DFT results

the gas-phase reaction HfCl3(O2CH) → HfHCl3 + CO2 / transition-state theory on CCSD(T)//PBE0-D3(BJ) (remark: not checked against measurements) / log10 of the first-order rate coefficient at the high-pressure limit, in s⁻¹, at 200 °C -7.6 / log10 of the first-order rate coefficient at the high-pressure limit, in s⁻¹, at 300 °C -3.9 / log10 of the first-order rate coefficient at the high-pressure limit, in s⁻¹, at 400 °C -1.3
dissociation of adsorbed HCHO into adsorbed HCO and H on the Co/Si-terminated CoSi₂(110) surface / r2SCAN+rVV10//rev-vdW-DF2 (remark: not checked against measurements) / ΔE_rxn (species adsorbed separately) 0.55 eV
reaction N2H4* → 2 NH2* on Ru(0001) precovered with 0.6 cymene per nm², 1.59 nm² cell, cymene: p-cymene / harmonic transition-state theory on RPBE//rev-vdW-DF2 (remark: any barrier to entering the layer is left out) / log10 γ (reaction probability per gas-phase collision with the surface, no blocking by the layer, 300 °C) -2.3
clean (111) facet of Cu, reaction AlMe3 → C3H8Al* + H* (by C-H scission; AlMe3 = trimethylaluminium) at a full inhibitor layer of butanethiol (bound by BuSH → C4H9S* + ½ H2; 6.1 per nm²), at a gas pressure of 10 Pa, in a 1.48 nm² simulation cell / transition-state theory on r2SCAN+rVV10 (remark: not checked against measurements; a structure isn't fully relaxed; from a constrained structure, not a true saddle; includes a rearrangement of the surface; the inhibitors move aside, over an unknown barrier; with estimated vibrations) / log10 of the prefactor of the reaction from the adsorbed state in s⁻¹ at 250 °C 11.4 / lg(k/s⁻¹) for the reaction starting from the adsorbed state, 250 °C -18.5
stack of α-In2Se3-type Ga2Se3 (fourfold side down), α-In2Se3-type Ga2Se3 (fourfold side down) and α-In2Se3-type Ga2Se3 (fourfold side up) (bottom to top) in AbBcA BcCaB CbAaC stacking, stacking order: bottom → top, anions: uppercase / rev-vdW-DF2 (remark: not checked against measurements; rough, as the gap is nearly or fully closed) / calculated band gap 0.05 eV
an O vacancy holding two H in amorphous In-Ga oxide (In:Ga = 1:2), 8 sampled sites that can trap electrons, Fermi level at the conduction band minimum / r2SCAN meta-GGA (remark: a learned potential made the glass; not checked against measurements) / proportion of sites with equilibrium charge state +2 100 %
Hf-substitutional Co in freestanding ML 1T-HfS₂ / HSE06 hybrid DFT (remark: such sites, shapes and spins missed their lab check) / total spin moment, charge state +2 1 μB / d_NN(Co–S), q = +2 2.28 Å / Bader charge of Co for the defect in charge state +2 0.93 e / total spin moment, charge state +1 2 μB / d_NN(Co–S), q = +1 2.22 Å / Bader charge of Co for the defect in charge state +1 0.96 e
amorphous InGaZnO4 of low density (4.75 g/cm³), O atom (bonded to 3 In and 1 Zn; 4.00 Å from the defect) at an O vacancy holding one H (charge +1; as H on metal; the missing O was bonded to 2 In and 1 Ga; nearest metals Ga at 1.7 Å, In at 2.0 Å, In at 2.4 Å, Ga at 3.3 Å and Zn at 3.8 Å) / r2SCAN meta-GGA (remark: not checked against measurements; a learned potential made the glass; without the cell's charged background, about 0.2 eV higher per unit of positive charge; with the core hole its sign may differ) / initial-state O 1s core-level shift (CLS) from the mean O binding energy in the defect-free film 0.24 eV / initial-state O 1s core-level binding energy shift relative to the same atom in the defect-free structure 0.24 eV
SiMe3(OMe) adsorbed on Ir(111), with a quarter layer of O in fcc hollows (2×2), adsorbed without dissociation, 0.98/nm² / r2SCAN+rVV10 (remark: a bond of the surface opens) / shortest O_ads–Ir_surf bond distance 2.46 Å / largest-magnitude change in Si-O bond length on adsorption (signed) 0.050 Å / largest-magnitude change in C-O bond length on adsorption (signed) 0.020 Å / largest-magnitude change in C-H bond length on adsorption (signed) 0.017 Å
amorphous In-Ga oxide (In:Ga = 3:1), O atom (neighbours In at 2.11 Å (which has 5 O), In at 2.16 Å (5 O), In at 2.25 Å (5 O), In at 2.37 Å (5 O); 2.83 Å from the defect) at an O vacancy holding one H (charge +1; as H on metal; the missing O was bonded to 4 In; nearest metals In at 2.1 Å, In at 2.2 Å, In at 2.3 Å, In at 3.0 Å and Ga at 3.3 Å) / LAK ΔSCF on r2SCAN geometries (remark: not checked against measurements; a learned potential made the glass; without the cell's charged background, about 0.2 eV higher per unit of positive charge) / O 1s core-level binding energy shift relative to the O average in the defect-free film 0.03 eV
P on the Si site at the (112)[11̄0] symmetric tilt grain boundary in C11b WSi₂, 0.82 nm² per solute atom / r2SCAN meta-GGA (remark: not checked against measurements) / solute-induced change in the work of separation per solute atom in the Rice-Wang model, lowest-energy site on either fracture surface (negative = embrittling) -0.49 eV / change in work of separation per unit area (solute at its most stable site on either fracture surface) -0.10 J/m2 / ΔE_seg,surf vs substitutional site in bulk WSi₂, most stable site on either fracture surface, negative if bound -1.40 eV
the aqueous oxidation of the Si-H bond of SiH2F-H by H2O2, 3 further explicit waters, etchant at 1 mol/L, multistep oxidation / PBE0-D3(BJ)/SMD//B3LYP-D4 (remark: this method missed its lab check; the change with temperature is unreliable) / log10 of the pseudo-first-order Eyring rate constant per bond in s⁻¹ at 80 °C and 1 mol/L etchant -1.2
amorphous-phase In₂O₃, In atom (neighbours O at 2.06, 2.11, 2.15, 2.21, 2.21 and 2.57 Å; nearest metal In at 3.20 Å; 2.77 Å from the defect) at interstitial H (charge +1; as a hydroxyl; nearest metals In at 2.6 Å, In at 2.6 Å, In at 2.8 Å, In at 2.8 Å and In at 3.5 Å) / r2SCAN meta-GGA (remark: not checked against measurements; a learned potential made the glass; without the cell's charged background, about 0.2 eV higher per unit of positive charge; with the core hole its sign may differ) / initial-state In 1s core-level shift (CLS) from the mean In binding energy in the defect-free film 0.05 eV / initial-state In 1s core-level binding energy shift relative to the same atom in the defect-free structure 0.33 eV
gas-phase EI fragmentation WCl₃Br + e⁻ → [WCl₂Br]⁺ + Cl + 2e⁻ / ωB97M-V//ωB97X-D3(BJ) (remark: not checked against measurements; a ground state's spin is unsure) / 0 K thermochemical limit for the reaction 12.04 eV
unsupported w-AlN(101̄0) film (P6_3mc, 6 cation layers), clean slab / r2SCAN on r2SCAN+rVV10 geometries (remark: not checked against measurements) / surface energy σ (mean of both faces) 2.45 J/m2 / energy referenced to the bulk hexagonal wurtzite (P63mc) crystal 392.6 meV per cation / absolute value of the vacuum-level discontinuity across the film 0.00 eV
HF adsorbed on the Rh(111) surface / r2SCAN+rVV10//rev-vdW-DF2 (remark: the same calculation in rev-vdW-DF2 missed its lab check on binding energies; the slab's lower magnetic state isn't used) / adsorption free energy in the harmonic approximation at 200 °C and 10 Pa 0.63 eV / adsorption free energy in the harmonic approximation at 300 °C and 10 Pa 0.81 eV / adsorption free energy in the harmonic approximation at 400 °C and 10 Pa 0.98 eV